According to DD-r²SCAN, a vacancy on the As sublattice (VAs) in gallium arsenide (GaAs) (N↑ − N↓ equivalent to 1 μB at q = 0 and 0 μB at q = -1) (remark: one charge is never the lowest (negative U)) has a mass-weighted displacement ΔQ between charge states 0 and -1 of 10.89 amu^½ Å and a largest shift in atomic position between the relaxed 0 and -1 charge states of 0.94 Å. According to one-shot HSE06 on r²SCAN+rVV10 orbitals and geometries, a freestanding (101)-oriented HfO2 thin film 8 cation layers thick, cut from the ferroelectric orthorhombic Pca2_1 phase (polar c axis, F⁻ adsorption on the positive face and H⁺ adsorption on the negative face, 1 of each per 36 Å² surface cell) (remark: not checked against measurements; sensitive to the arrangement of H; the k-mesh can miss a band edge) has an electron affinity from the bulk CBM at the positive polar surface of 1.65 eV and a depth of the bulk conduction band minimum below the vacuum level of the negative polar face of 0.76 eV. According to transition-state theory on rev-vdW-DF2//r²SCAN+rVV10, (2,4-dimethylpentadienyl)(ethylcyclopentadienyl)ruthenium adsorbed on a full inhibitor layer of acetic acid (bound by AcOH + OH* → C2H3O2* + H2O; 0.7 per nm²) on methylated amorphous SiO2 (a model of SiOCH), with 2.8 Si-CH3 and 1.4 OH per nm² (1.45 nm² cell) (remark: not checked against measurements; one patch of a glass that a learned potential made; the slab may have a lower form; with estimated vibrations) has a log10 of the molecular desorption rate constant in s⁻¹ at 150 °C of 12.8. According to RPBE, diffusion of the Ni self-interstitial in bulk CsCl-type NiAl (remark: not checked against measurements) has an E_mig of 0.18 eV. At the r²SCAN level, a Si-on-Zr substitution (SiZr) in cubic zirconium nitride (ZrN) (space group Fm-3m, No. 225) (Δμ_i ≤ 0 and vacancy E_f ≥ 0 as the only bounds on the rich limits, no limits from other compounds) (remark: not checked against measurements) shows a dissolution energy of Si from bulk Si (Zr-rich) of 4.76 eV and a dissolution energy of Si from bulk Si (N-rich) of 2.54 eV. According to HSE, a regular Si-O bond near the interface of amorphous SiO2 on amorphous InGaZnO4 (0.1 Å into the amorphous InGaZnO4 from interface 2, total charge 0, reaction: Si-O + H2 → Si-H + H-O) (remark: one path at one site in one model; an end point may not be fully relaxed; more than one step, with one saddle converged; the path dips below its end; the products have a lower arrangement; not checked against measurements) has an activation energy for the reverse reaction, E_a,r of 0.59 eV. According to optB88-vdW//rev-vdW-DF2, H2 adsorbed on Rh(111) already carrying 2.0 CH2CHCH2 adsorbates per square nanometre (surface cell area 1.01 nm²) (remark: the same calculation in rev-vdW-DF2 missed its lab check on clean surfaces; it may split as it lands) has an adsorbate binding energy (negative = attractive) of -0.32 eV and a ΔE_ads relative to the clean surface (positive = weaker adsorption) of 0.07 eV. At the B2GP-PLYP-D3(BJ)//ωB97X-D3(BJ) level, the gas-phase dissociation GaH2(NEt2) → GaH(NEt2) + H (remark: not checked against measurements) shows a bond dissociation energy at 0 K of 3.40 eV. According to r²SCAN+rVV10, the band of the antisymmetric Mo-O stretch of O bonded to Mo (one mode per cell) at the reacting site after the step Si-H* + MoO2Cl2 → Si-MoO2Cl* + HCl on H-terminated Si(110) (one H per surface Si atom) (cell area 1.3 nm²) (remark: not checked against measurements; this method's intensities are noisy on Si and Ge, and weak ones by twofold or more; the product may have lower forms) has an absolute IR intensity A per cell (E-field perpendicular to the surface) of 2.9 km/mol. According to r²SCAN, a Ga dangling bond (backed by three N) with added F near the interface of SiO2 on the polar faces of Al0.25Ga0.75N (0.5 Å into the Al0.25Ga0.75N from interface 1, the metal face, (0001), of Al0.25Ga0.75N against SiO2) (remark: one site in one model; shallow levels aren't counted; a lower structure may be missing; the passivant doesn't stay bonded at the defect; the defect moves or rebonds away from this site) has a stable charge state across the Al0.25Ga0.75N band gap of 0.00 e. At the r²SCAN+rVV10//rev-vdW-DF2 level, Al(CH3)ClF on Al/Rh-terminated RhAl(110) (remark: the same calculation in rev-vdW-DF2 missed its lab check on binding energies; some starts fell apart, so it may be short-lived) shows an adsorption free energy in the harmonic approximation at 200 °C and 10 Pa of -0.79 eV, an adsorption free energy in the harmonic approximation at 300 °C and 10 Pa of -0.52 eV and an adsorption free energy in the harmonic approximation at 400 °C and 10 Pa of -0.25 eV. At the r²SCAN+rVV10 level, a Hf atom (in Cl3Hf; bonded to 3 Cl, and to 3 N of the surface) of the adsorbed product of the step N-H* + HfCl4 → N-HfCl3* + HCl on TiN(111), with a full layer of NH in the places of the next N (coverage 1.08 per nm²) (remark: an idealized termination; the product may have lower forms) shows a shortest Hf-Cl bond distance of 2.41 Å, a largest bond length d(Hf–Cl) of 2.47 Å, a shortest Hf–N_surf bond distance of 2.11 Å, a distance from Hf to the farthest surface N atom bonded to it of 2.29 Å and a Δz above the uppermost heavy atom of the adsorbate-free surface of 1.5 Å. According to PBE0-D3(BJ)//ωB97X-D3(BJ), gaseous Ru(C2H4)(CO)2 (name: dicarbonyl(ethylene)ruthenium) (remark: not checked against measurements) has a VIE of 8.21 eV, an ionization energy (adiabatic) of 7.21 eV, a VEA of 0.80 eV, an electron affinity (adiabatic) of 1.56 eV and an anion VDE of 2.78 eV. According to r²SCAN+rVV10, wurtzite GaN with a pair of Sc atoms on Ga sites at the 180° domain wall on (21-30) (IDB*-type boundary kinked every 2½ cells, advancing by displacement of its kinks, defect in the 0 charge state occupying (0.333, 0.667, 0) and (-0.333, 0.333, -0.5) of the non-polar parent structure's cell, 87 Å² of wall per defect) (remark: not checked against measurements) has a highest overall energy barrier for domain-wall motion past the defect in the easier direction of 1.412 eV, a highest overall energy barrier for domain-wall motion past the defect in the harder direction of 1.415 eV and a DW migration barrier, defect-free, same wall area of 1.138 eV. At the r²SCAN ΔSCF on r²SCAN+rVV10 geometries level, a surface Co atom (bonded to 9 Co, and to N of the adsorbate; 0.2 Å above the adsorbate-free surface's top heavy atom) beside reacted N2O (split into N2 (on Co) and O (on Co)) on clean Co(0001) surface (coverage = 1.19/nm2) (remark: other products may be lower; about the mean of a spin-split line) shows a ΔBE(Co 2p3/2) vs. the substrate peak of -0.06 eV, an initial-state contribution to the substrate-referenced cobalt 2p3/2 binding-energy shift of -0.26 eV and a Co 2p3/2 core-level shift from the substrate line (final-state part only) of 0.20 eV. At the scalar-relativistic MP2 level, an isolated pair of neutral Ga and In atoms (lowest electronic state found, classical scattering by the repulsive part of the potential, by centre-of-mass energy) (remark: not checked against measurements) shows a momentum-transfer cross section at 100 eV of 4.46 Å² and a momentum-transfer cross section at 300 eV of 2.89 Å². According to r²SCAN, an O atom (bonded to 1 In, 1 Ga and 1 Zn; 3.20 Å from the defect) at an O vacancy holding one H (charge +1; as H on metal; the missing O was bonded to 1 In, 1 Ga and 1 Zn; nearest metals Ga at 1.6 Å, In at 2.1 Å, Zn at 2.4 Å, Zn at 3.2 Å and Zn at 3.3 Å) in amorphous multicomponent oxide with In, Ga and Zn cations in a mole ratio of 1:1:2 (remark: not checked against measurements; a learned potential made the glass; without the cell's charged background, about 0.2 eV higher per unit of positive charge; with the core hole its sign may differ) has an O 1s binding energy shift in the initial-state approximation, relative to the O mean in the pristine film of -0.28 eV and an initial-state chemical shift of the O 1s XPS binding energy from the same atom's defect-free value of -0.02 eV. According to r²SCAN+rVV10, one Pt adatom on unsupported graphene with a double vacancy whose 4 dangling bonds are each capped by one H (remark: not checked against measurements; a trap on the path costs more to leave; the highest hop lies on one face, not in the crossing) has a through-plane migration barrier across the sheet from the landing site of 0.96 eV. At the r²SCAN + SOC + Boltzmann transport with a constant mean free path level, BaAlGe (space group P-6m2) (r2SCAN structure) (remark: not checked against measurements; the lattice has imaginary phonons at 295 K in one or more functionals) shows a three-axis average of the transverse orbital MR at a field-mean free path product of 100 T nm of 0.50 %, a three-axis average of the transverse orbital MR at a field-mean free path product of 1000 T nm of 28 %, a longitudinal orbital MR (three-axis average, field × mean free path = 100 T nm) of 0.25 % and a longitudinal orbital MR (three-axis average, field × mean free path = 1000 T nm) of 12 %. According to RPBE//rev-vdW-DF2, CHCHC(CHC)CHCH* → CHCHC(CHC)CHC* + H* on Ni(111) (remark: not checked against measurements) has a ΔE_rxn (species adsorbed separately) of 0.02 eV. According to HSE06 on r²SCAN+rVV10 geometries, a freestanding (001)-oriented ZrO2 thin film 6 cation layers thick, cut from the ferroelectric orthorhombic Pca2_1 phase (ε_biaxial = +3%, bare slab, polar axis ∥ [001], +/− faces defined by as-cut P) (remark: not checked against measurements; the film left that phase as it relaxed, and what it became depends on the search; the k-mesh can miss a band edge) has a surface ionization energy at the positive end of the polarization of 8.31 eV, an ionization potential (IP) of the negative polar face of 8.32 eV, an electron affinity E_vac − E_C on the side with positive bound polarization charge of 3.32 eV, an electron affinity of the negative polar surface of 3.33 eV and a calculated electronic band gap (counting any surface states) of 5.0 eV. According to r²SCAN+rVV10, the band of the umbrella of CH3 bonded to Si (3 modes per cell) at the reacting site after the step O-H* + SiMe3(NMe2) → O-SiMe3* + HNMe2 on amorphous Al2O3 with a surface OH density of 7.2 nm⁻² (cell area 1.1 nm²) (remark: such values missed their lab check in r2SCAN+rVV10; one small patch, and a learned potential made the glass; the product may have lower forms) has an intensity-weighted mean harmonic frequency of 1251 cm⁻¹ and a harmonic freq. (deuterated, H → D) of 995 cm⁻¹. According to rev-vdW-DF2, the reaction Ru(PhEt)* + O* → Ru(cyclo[C(CH2CH2)CHCHCHCHCH])* + OH* on Ru(10-15) (PhEt: ethylbenzene) has a stretched C-H bond length in the TS geometry (bond breaking) of 1.44 Å, a r(H···O) of the newly forming bond in the transition structure of 1.29 Å, a transition-state imaginary-mode wavenumber with immobile slab atoms, sign dropped of 1454 cm⁻¹, a q_ads(TS), net Bader charge of -0.93 e and a zero-point energy contribution to the forward activation barrier of -0.12 eV. According to r²SCAN, Cu substituting for Sc at the Σ3 (112)[1-10] symmetric tilt grain boundary in L12 Al3Sc (substituting on the most compressed Sc site, one solute atom per 1.64 nm²) (remark: not checked against measurements) has an energy change on moving the solute from a substitutional site in bulk Al3Sc to the segregation site of -1.00 eV. At the rev-vdW-DF2 level, the surface step cyclo[C(CH2CH3)(SiI2)CHCHCHCH]* → cyclo[C(CH2CH3)(SiI)CHCHCHCH]* + I* on the Ni-terminated δ-Ni2Si(100) surface, axes b < a < c shows a stretched Si-I bond length in the TS geometry (bond breaking) of 3.18 Å, a transition-state imaginary-mode wavenumber with immobile slab atoms, sign dropped of 33 cm⁻¹, a q_ads(TS), net Bader charge of -0.10 e and a zero-point energy contribution to the forward activation barrier of -0.01 eV. At the a collision-limit estimate on ωB97M(2)//PBE0-D3(BJ) with Lindemann falloff level, the gas-phase reaction Si(CH3)3(OC(CF3)(CHC(CF3)(O))) → Si(CH3)2(OC(CF3)(CHC(CF3)(O))) + CH3 (remark: not checked against measurements) shows a log10 of the upper-bound first-order rate constant (s⁻¹) at 300 °C under 100 Pa of N2 of 3.0. According to B2GP-PLYP-D3(BJ)//ωB97X-D3(BJ), dissociative electron ionisation of an isolated WFCl2 molecule into WCl2⁺, atomic fluorine and 2 outgoing electrons (remark: not checked against measurements) has a 0 K thermochemical threshold energy of 13.67 eV. At the LAK on r²SCAN geometries level, an In atom (bonded to 6 O; to 5 O without the defect; 2.88 Å from the defect) at interstitial H (charge -1; as a hydroxyl; nearest metals Zn at 2.4 Å, Zn at 2.6 Å, In at 2.8 Å, In at 2.8 Å and In at 2.9 Å) in amorphous InGaZnO4 (remark: such values missed their lab check, which had only other elements; a learned potential made the glass; it may ionize in a larger cell; metals trap two of the electrons, and in HSE06 such forms are almost never as stable as charge +1; the sign means little, as η is near 1) shows a ¹¹⁵In nuclear quadrupole coupling constant (C_Q) of 259 MHz. At the HSE level, the F-vacancy pair (F_i–V_Si) in 4H-silicon carbide (4H polytype, charge -1, spin 1, on the hexagonal site of Si, about Cs symmetry, nucleus: F with 1 C at 1.43 Å, part of the defect, 2.41 Å from the atom with the most spin) (remark: in a test radical the isotropic part was over 25% off the all-electron value) shows a smallest-magnitude principal value of the ¹⁹F hyperfine tensor of -52.6 MHz, a principal value of A(¹⁹F) with the second-largest magnitude of -53.2 MHz, a ¹⁹F hyperfine A-tensor eigenvalue with the largest absolute value of -145 MHz and a core contribution to the ¹⁹F Fermi-contact hyperfine coupling of -58.4 MHz. At the RPBE on r²SCAN geometries level, Si dissolved in cubic tantalum carbide (TaC) (space group Fm-3m, No. 225) (Δμ_i ≤ 0 and vacancy E_f ≥ 0 as the only bounds on the rich limits, no limits from other compounds) (remark: not checked against measurements) shows an equilibrium activation energy for diffusion by the interstitial mechanism, relative to its most stable site (Ta-rich limit) of 7.68 eV and an equilibrium activation energy for diffusion by the interstitial mechanism, relative to its most stable site (C-rich limit) of 8.10 eV. According to HSE06 (partly with r²SCAN force constants) + T-matrix and Boltzmann transport, an Al-on-B substitution (AlB) in cubic boron nitride (BN) (space group F-43m, No. 216) (uncharged defects, concentration 1×10^20 cm^-3) (remark: the same calculation in r2SCAN missed its lab check) has a thermal conductivity (lattice part, 200 K) of 943 W m⁻¹ K⁻¹, a thermal conductivity (lattice part, 400 K) of 378 W m⁻¹ K⁻¹ and a thermal conductivity (lattice part, 600 K) of 301 W m⁻¹ K⁻¹. At the optB86b-vdW on r²SCAN geometries level, Ni migration by the vacancy mechanism in Nb2N (space group P-31m) (on Nb's site, paired with a vacancy of Nb) (remark: not checked against measurements) shows an impurity–vacancy binding energy (positive if attractive) of 0.39 eV.